- CHCO adsorbed on Pt(111): rev-vdW-DF2 shortest C–Pt bond length between adsorbate and surface 2.04 angstrom, carbon–hydrogen bond length in the adsorbate 1.10 angstrom, length of the C–C bond in the adsorbed state 1.46 angstrom, carbon–oxygen bond length in the adsorbate 1.20 angstrom